{"formula": "Q³ α-cristobalite SiO₂(101) surface (4.9 SiOH nm⁻²)", "case": "band of the Si-O stretch of O bonded to La and Si (the higher in wavenumber of 2 such; one mode per cell) at the reacting site before the step La-O-H* + HfCl4 → La-O-HfCl3* + HCl (earlier: LaCp3 binds at O-H and loses Cp as CpH, then H2O replaces the grafted group's Cp with OH, releasing CpH (twice)), cell area 1.6 nm²", "xc": "r2SCAN+rVV10", "remark": "not checked against measurements; other bonds also changed, which the equation doesn't show", "infrared intensity (per cell, field normal to the surface) [km/mol]": 470}